the reaction CH3CHCH2* → CH2CHCH2* + H* on Al-terminated Ni2Al3(10-11) | rev-vdW-DF2 (remark: not checked against measurements) | energy of reaction with all species adsorbed separately: -0.09 eV
amorphous Y2O3, reaction Y-O + HBr → Y-Br + H-O of one molecule with one Y-O bond, at one 2.2 Å bond picked as typical, with the attacked Y bonded to 6 O, and the leaving O to 4 Y at angles of 104°, 106° and 134° to the bond | rev-vdW-DF2 on r²SCAN+rVV10 geometries (remark: the same calculation in r2SCAN+rVV10 missed its lab check on reaction energies; a learned potential made the glass; other bonds change too; the search is unsure in glasses with a metal; the molecule falls apart with no barrier; the attacked bond doesn't fully break) | reaction energy ΔE referenced to the isolated molecule and the bare glass, negative if favorable: 0.23 eV
Ta(110) at a terrace loading of 7.3 F/nm², etch step *TaOF2 + *F → TaOF3(g) (the Ta is an adatom, and takes F from the terrace), A = 1.23 nm² per surface cell | r²SCAN+rVV10 (remark: not checked against measurements) | energy of reaction with the products at infinite separation: 3.45 eV | E_rxn to the adsorbed product state: 0.51 eV | ΔE_des of the gaseous product: 2.93 eV | reaction energy, final state the adsorbed product in its most stable form found: 0.02 eV | desorption energy of the gas-phase product from its most stable adsorbed configuration found: 3.43 eV
Al(C2H5)3F* + ZrF3* → Al(C2H5)2F* + Zr(C2H5)F3* on the Al-terminated D023 ZrAl3(110) surface | r²SCAN+rVV10//rev-vdW-DF2 (remark: this method puts whole depositions too far uphill) | energy of reaction with all species adsorbed separately: -1.11 eV
amorphous Si3N4 surface with 4.3 F/nm² and 4.3 NH/nm², etch step F2(g) → F (on a further H) + F (on a further Si), with the surface's N-Si and Si-N and N-H and Si-N parted, which frees HF, with the surface's N-Si, N-Si and N-N formed (the first reaction of F2 near the Si-N back bond (to *NH) of (*N)2(*NH)SiF), at a site with one Si that starts bonded to F at 1.59, N at 1.69, N at 1.80 and N at 1.84 Å, 1.16 nm² cell | r²SCAN+rVV10 (remark: not checked against measurements; its edge-sharing tetrahedra may be unusually reactive; one patch of a glass that a learned potential made; one site of one small amorphous model; other bonds change too; the surface is metastable, as it has a lower form) | product energy minus the sum of the isolated reactant energies: -3.76 eV
reaction of adsorbed cyclo[CH(O)CHCHCH2CHCH] with adsorbed O to adsorbed cyclo[CH(O)CHCHCHCHCH] and OH on Ir(100) | RPBE//rev-vdW-DF2 (remark: not checked against measurements) | energy of reaction with all species adsorbed separately: -0.25 eV
a-CaMgSi2O6, reaction Ca-O + H2 → Ca-H + H-O of one molecule with one Ca-O bond, at one 2.45 Å bond picked for a low product, with the attacked Ca bonded to 5 O, and the leaving O to 1 Si, 1 Mg and 1 Ca at angles of 98° and 137° to the bond | PBE0-D3(BJ) on r²SCAN+rVV10 geometries (remark: the same calculation in r2SCAN+rVV10 missed its lab check on reaction energies; a learned potential made the glass; other bonds change too; the search is unsure in glasses with a metal) | reaction energy ΔE referenced to the isolated molecule and the bare glass, negative if favorable: 0.67 eV
elementary step CHOH* → HCO* + H* at the Al/Ru-terminated (110) surface of RuAl | RPBE//rev-vdW-DF2 (remark: not checked against measurements) | energy of reaction with all species adsorbed separately: -0.80 eV
uncovered β-Ga2O3(010), reaction TiCl4 → TiCl3* + Cl* (dissociative adsorption), lateral cell area of 1.37 nm² | ωB97M-V//r²SCAN+rVV10 (remark: not checked against measurements; other bonds change too) | reaction energy with the separated reactants as the zero of energy, to the product: -4.04 eV
the reaction Al(Me-amd)I* → AlI* + Me-amd* on Al/Cu-terminated θ-CuAl2(101), Me-amd: N,N'-dimethylacetamidinate | r²SCAN+rVV10//rev-vdW-DF2 (remark: this method puts whole depositions too far uphill) | energy of reaction with all species adsorbed separately: 0.42 eV
dissociation of adsorbed CH3CH2OH into adsorbed CH3CHOH and H on Pt(111) | optB88-vdW//rev-vdW-DF2 (remark: not checked against measurements) | energy of reaction with all species adsorbed separately: -0.20 eV
the reaction H2O* + Br* → HBr* + OH* on Mo(321) precovered with 6.3 Br per nm², 1.11 nm² cell | optB88-vdW//rev-vdW-DF2 (remark: not checked against measurements) | energy of reaction with all species adsorbed separately: 0.61 eV
the reaction WCl5* + Si* → WCl4* + SiCl* on Si-terminated tetragonal WSi2(112) precovered with 14.5 Si per nm², 1.24 nm² cell | RPBE//rev-vdW-DF2 (remark: this method puts whole depositions too far uphill; the surface itself rearranges; an adsorbed state may be short-lived; the layer rearranges into a lower form than its reference; the search may have missed a lower arrangement of the layer) | energy of reaction with all species adsorbed separately: -0.99 eV
elementary step SiHCl3* → SiHCl2* + Cl* on Mo3Si(110) (Si termination) with N(CH3)2 pre-adsorbed at 3.7 per nm², lateral cell area: 1.35 nm² | r²SCAN+rVV10//rev-vdW-DF2 (remark: not checked against measurements; the layer rearranges into a higher form than its reference, and a lower one may exist; the search may have missed a lower arrangement of the layer) | energy of reaction with all species adsorbed separately: -0.93 eV
the reaction SiI3* → SiI2* + I* on Ni/Si-terminated NiSi(010) (axes b < a < c) | r²SCAN+rVV10//rev-vdW-DF2 (remark: not checked against measurements; an adsorbate has partly split) | energy of reaction with all species adsorbed separately: -0.94 eV
amorphous Nb2O5, reaction Nb-O + HCl → Nb-Cl + H-O of one molecule with one Nb-O bond, at one 1.94 Å bond picked as typical, with the attacked Nb bonded to 7 O, and the leaving O to 2 Nb at an angle of 166° to the bond | PBE0-D3(BJ) on r²SCAN+rVV10 geometries (remark: the same calculation in r2SCAN+rVV10 missed its lab check on reaction energies; a learned potential made the glass; other bonds change too; the search is unsure in glasses with a metal; the molecule falls apart with no barrier; the attacked bond doesn't fully break) | reaction energy ΔE referenced to the isolated molecule and the bare glass, negative if favorable: 0.07 eV
Rh(CH2CHCH)* → Rh* + CH2CHCH* on the Rh(100) surface | r²SCAN+rVV10//rev-vdW-DF2 (remark: this method puts whole depositions too far uphill) | energy of reaction with all species adsorbed separately: -0.15 eV
otherwise clean Si(001)-2×1, with one C atom in the nearest like top site that isn't bonded to the site, reaction SiH2Cl* → SiHCl* + H* (decomposition of an adsorbed fragment; the group's H moves to a surface Si atom that is three or more bonds from its site, and its Si atom bonds to a surface C atom that is two bonds from its site) at the two atoms of one dimer (Si-SiH2Cl and Si-Cl), 2.36 nm² cell | rev-vdW-DF2//r²SCAN+rVV10 (remark: not checked against measurements; the reference surface relaxed to a lower form) | reaction energy: -0.32 eV
Ge(111):H with one H per top Ge, etch step (*Ge)GeF3 + F(g) → *Ge• + GeF4(g) (F• breaking the last Ge-Ge back bond), A = 1.25 nm² per surface cell | HSE06-D3(BJ)//r²SCAN+rVV10 (remark: not checked against measurements; its electronic state is in doubt) | ΔE_rxn (separated reactants → separated products): -1.88 eV
Si(110):F with one F per top Si, etch step (*Si)(*SiF)SiF2 + Cl(g) → (*Si)SiClF2 + *SiF• (Cl• breaking the Si-Si chain bond; once the site has reacted with 1 F2), A = 1.25 nm² per surface cell | rev-vdW-DF2//r²SCAN+rVV10 (remark: not checked against measurements; without the halogen atom's spin-orbit coupling) | reaction energy with the separated reactants as the zero of energy: -1.76 eV
adsorbed N2O → adsorbed NO + adsorbed N on Ru(0001) bearing 3.1 Me-amd ligands per nm², 1.59 nm² cell, Me-amd: N,N'-dimethylacetamidinate | r²SCAN+rVV10//rev-vdW-DF2 (remark: not checked against measurements; the layer rearranges into a higher form than its reference, and a lower one may exist) | energy of reaction with all species adsorbed separately: -2.44 eV
the reaction Rh(CH2CHCH2)(CO)* → Rh(CH2CHCH2)* + CO* on Si-terminated MnP-type RhSi(011) (axes b < a < c) precovered with 6.3 Cl per nm², 1.58 nm² cell | optB88-vdW//rev-vdW-DF2 (remark: this method puts whole depositions too far uphill) | energy of reaction with all species adsorbed separately: -0.16 eV
loss of one H atom from adsorbed CH3N(CH2)CH3 to the surface, forming CH3N(CH2)CH2* and H*, on Al-terminated NiAl(100) | r²SCAN+rVV10//rev-vdW-DF2 (remark: not checked against measurements) | energy of reaction with all species adsorbed separately: -0.70 eV
amorphous phosphosilicate with a 1:8 phosphorus-to-silicon atom ratio (represented by Si32P4O74), reaction P-O + CH3OH → P-OCH3 + H-O of one molecule with one P-O bond, site selected as typical, P–O distance 1.58 Å, first shell of 4 O for the attacked P and 2 P for the leaving O, P–O–P = 132° | rev-vdW-DF2 on r²SCAN+rVV10 geometries (remark: the same calculation in r2SCAN+rVV10 missed its lab check on reaction energies; the glass is a bond-switching model) | reaction energy ΔE referenced to the isolated molecule and the bare glass, negative if favorable: 0.11 eV